{"formula": "Mg2ZnO3(100) surface", "sg": "P4/nmm, tetragonal", "case": "9.0 Å thin film", "xc": "r2SCAN", "computed band gap [eV]": 1.5}
{"formula": "Fe5Co4Ni", "sg": "P4/m, tetragonal", "case": "neutral nickel-on-cobalt antisite, calculated in a cell of 30 atoms", "xc": "PBEsol", "density of states within about 0.4 eV of the Fermi level [states/eV per atom]": 1.008, "spin polarisation near the Fermi level [%]": -68.29, "net spin moment of the cell [μB]": 62.41, "largest spin moment on one atom [μB]": 2.694}
{"formula": "CaAg2GeS4", "sg": "I222, orthorhombic", "xc": "PET-OMAD-S (machine-learned potential)", "shear modulus (Hill average) [GPa]": 14.09, "Young's modulus (Hill average) [GPa]": 38.43, "Poisson's ratio (Hill average)": 0.363, "longitudinal speed of sound in a polycrystal [km/s]": 3.812, "transverse speed of sound in a polycrystal [km/s]": 1.765, "elastic Debye temperature [K]": 214.7}
{"formula": "MgHfPtZn", "sg": "F-43m", "xc": "PBEsol", "formation energy [eV per atom]": -0.6}